Calculated properties

Task: estimate the ωB97M-V/SMD//B3LYP-D4 result for the first intermediate in the aqueous cleavage of the Si-Si bond of Si(OH)3-SiH3 (a cluster model of silicon) by F⁻ (4 further explicit waters, etchant at 1 mol/L, associative path; at this point: adduct).
Answer: Wiberg bond index (WBI) for the Si-Si bond to the departing group 0.86, q_IAO(central Si) 1.58 e, leaving Si atom charge (IAO) 0.24 e and Wiberg index of the Si–F bond just formed 0.44

Task: estimate the ωB97M-V/SMD//B3LYP-D4 result for aqueous Si(OH)-Si across the dimer of a nine-atom cage cut from Si(100) and capped with H (prior to attack on the bond marked by the dash).
Answer: Wiberg bond index (WBI) for the Si-Si bond to the departing group 0.92, q_IAO(central Si) 0.56 e, leaving Si atom charge (IAO) -0.01 e, HOMO energy -8.771 eV and LUMO eigenvalue (state may have diffuse character) 0.024 eV